| compound | system | functional | remark | mean initial-state O 1s binding-energy shift (relative to the same atoms without the defect) [eV] |
|---|---|---|---|---|
| amorphous InGaZnO4 of low density (5.53 g/cm³) | 11 O atoms (those within 4 Å of the defect) at an O vacancy (charge 0; the missing O was bonded to 1 In, 1 Ga and 1 Zn; nearest metals Zn at 1.4 Å, Ga at 1.7 Å, In at 1.9 Å, Zn at 2.8 Å and Zn at 3.4 Å) | r2SCAN meta-GGA | not checked against measurements; a learned potential made the glass | 0.04 |